First-principles data

- CsRbCaZnBr6 [F-43m, #216]: PET-MAD-S 1.6 (machine-learned potential) V/N 33 Å³ per atom